First-principles data

Be$_3$Cd$_2$Zn$_2$Te$_7$ (R3m)
functional: PBEsol
ΔE$_f$: -0.31 eV/atom

Cu4SnGeS6 (Cm)
functional: PET-OMAD-S (machine-learned potential)
volume per atom: 18.7 A^3/atom

YPd$_2$AlGa$_2$ (P$\bar{3}$m1), on the lattice of YPd2ZnGa2
functional: r²SCAN
(ρλ)_c: 14.53 10⁻¹⁶ Ω m²

MoCo2Au2 (P-3m1)
functional: r²SCAN
calculated density: 13.51 g/cc
average distance from each atom to its closest neighbor: 2.680 Å
a-axis length: 2.760 Å
cell parameter along the c axis: 11.32 Å
Co-site bond length averaged over the 12 nearest neighbours: 2.725 Å